Task: estimate the DFT-r2SCAN result for Be2Zn2STe3 [Pmm2].
Answer: atomic volume 23 Å³ per atom

Q: What does PBEsol0 give for FKO2Se [P2_1/m]?
A: The theoretical smallest valence-to-conduction band gap at the same k-point is 5.564 eV.

Task: estimate the DFT-PBEsol result for HfPbPd [F-43m] (remark: doubtful: the gap is so narrow that the bands may be inverted).
Answer: hole conductivity effective mass (directional harmonic mean) 0.420 m0

Q: What does HISS give for rutile SnO2 [P42/mnm]?
A: The theoretical band gap Eg is 4.4 eV.
As measured, it has a band gap of 3.6 eV (bulk).

Q: What does sX-LDA give for CrN5Ti2Zr2 [Cm] (up-up-down spin configuration)?
A: The largest single-site spin moment (m_max) is 3.027 μB.

Task: estimate the DFT-HSE06 result for Al8C2S7O [Cm] (+1.5% biaxial strain in the (010) plane).
Answer: unit cell dimension a 10.12 Å, lattice parameter b 6.620 Å, c 10.23 Å, density ρ 2.333 g cm⁻³, ⟨dNN⟩ 2.064 Å and smallest first-neighbour distance of sulfur 2.232 Å

Task: estimate the MACE-MPA-0+D3(BJ) (machine-learned potential) result for GeH3Cl [Cmc21] (at 1 GPa).
Answer: atomic volume 16 Å³ per atom

Q: What does DFT-PBEsol give for AlIn5P5Sb [Pmm2] (remark: doubtful: the gap is so narrow that the bands may be inverted)?
A: The electron effective mass m* is 0.05 m0.

Q: What does DFT (LDA) give for AgCdPS4 [I-4] (on the lattice of NaCdPS4)?
A: The theoretical band gap Eg is 1.3 eV.

Q: What does GW (G0W0 from HSE06) give for S3Sb4Se2Te [P3m1] (ε_[1-100] = -0.75%, uniaxial)?
A: The theoretical band gap Eg is 0.8 eV.

Task: estimate the r2SCAN-L result for Bi2NaO6Ta [R3] (R3 ordering, 100% unlike pairs).
Answer: theoretical band gap Eg 3.4 eV

Q: What does BEEF-vdW give for Mo4Ru2NiAl9 [P4mm]?
A: The theoretical band gap Eg is 0.0 eV.